DFT results

| Formula | Space group | Case | experiment | Theory | Remark | Ionization potential [eV] |
|---|---|---|---|---|---|---|
| 4H-SnS2 | - | isolated sheet, N = 2 layers | SnS2 (P-3m1): ionisation energy = 6.44 eV (single crystal, 300 K, slight surface contamination, possible band bending, XPS) | DFT (LDA) | - | 6.87 |
| P-AuBr | - | isolated sheet, N = 3 layers | - | DFT (LDA) | - | 5.48 |
| CuPt-type GaAs0.5Sb0.5 | - | (11-20) slab, 4.2 Å thick film | - | WC | - | 4.96 |
| Ga3As2Sb | P3m1 | (11-20) surface, 4.1 Å film | - | DFT-PBEsol | - | 5.12 |
| In2 O7 Si2 | C2/m | (110) slab, 5.2 Å thick film | - | PBE+D3 | - | 7.08 |
| ordered Ga0.5Al0.5As | - | (11-20)-oriented film, approximately 8 Å thick, {110} in cubic notation, with phosphorus replacing the outermost arsenic | - | HSE06@PBE | - | 5.76 |
| rock-salt YN | Fm-3m | (001) slab, 14.6 Å thick film | - | DFT (r2SCAN) | - | 3.34 |
| magnesium oxide (MgO) | Fm-3m | (110) slab, 9.0 Å thick film | MgO (Fm-3m): ionisation energy = 6.7 eV (MIES) | PBE0@PBE | - | 6.39 |
| wurtzite Si0.5Ge0.5 | P63mc | (11-20) slab, H-passivated thin film, t = 7.8 Å | - | DFT (LDA) | - | 4.90 |
| ordered PbSe0.8Te0.2 | C2/m | (100) slab, 6.3 Å thick film | - | optB86b-vdW | - | 4.73 |
| magnesium tin oxide (MgSnO2) | P21/m | (010) slab, 3.5 Å thick film | - | DFT (r2SCAN) | - | 4.89 |
| Al5Ga3Te4Se4 | - | neutral Se vacancy (site 2 of 3) in a sheet, 32-atom cell | - | HSE06@PBE | doubtful | 5.44 |
| cubic diamond (C) | - | (110) slab, H-passivated thin film, t = 18.9 Å | - | DFT-PBEsol | - | 2.94 |
| cubic GaAs | - | (110) slab, 4.1 Å thick film | ionisation energy = 5.4 eV (single crystal, (110) face, cleaved surface, photoelectric yield spectra) | DFT (LDA) | - | 5.44 |
| magnesium zinc sulfide (MgZn2S3) | Cm | (010) slab, 17.2 Å thick film | - | SCAN | - | 6.21 |
| Al1 C1 In1 Te1 | R3m | (11-20) slab, 3.9 Å thick film | - | DFT (LDA) | - | 5.13 |